Within DFT-HSE06, the (11-20) surface plane of Ta4Mo3 (R3m) (slab thickness = 11.3 Å) (remark: doubtful: it includes the strain energy of another functional's geometry) is found to have an E_surf of 2.87 J/m^2.
Within DFT (LDA), the (010) surface of BeHgS2 (Pmn21) (22.9 Å film) (remark: doubtful: it includes the strain energy of another functional's geometry) is found to have an E_surf of 0.54 J/m^2.
Within r2SCAN+rVV10, the (11-20) surface plane of CoCu2Al3 (P3m1) (slab thickness = 5.4 Å) (remark: doubtful: it includes the strain energy of another functional's geometry) is found to have an E_surf of 1.67 J/m^2.
Within MACE-MPA-0 (machine-learned potential), the (010) surface plane of Ba2Se3 (Cmc21) (slab thickness = 8.8 Å) is found to have an E_surf of 0.27 J/m^2.
The (100) surface plane of Cu2InAlTe4 (I-4) (slab thickness = 6.1 Å) was studied in PET-OMat-S (machine-learned potential), where its E_surf equals 0.44 J/m^2.
The (10-10) surface of LaScNi2Ga2 (P-3m1) (7.4 Å film) was studied in SOGGA (remark: doubtful: it includes the strain energy of another functional's geometry), where its E_surf equals 1.33 J/m^2.
The (100) surface plane of Fe2Al (I4/mmm) (slab thickness = 5.7 Å) was studied in PET-OMat-S (machine-learned potential), where its E_surf equals 2.29 J/m^2.
Within DFT-PBEsol, the (100) surface of In4AlP3Sb2 (I-4m2) (4.3 Å film) is found to have an E_surf of 0.50 J/m^2.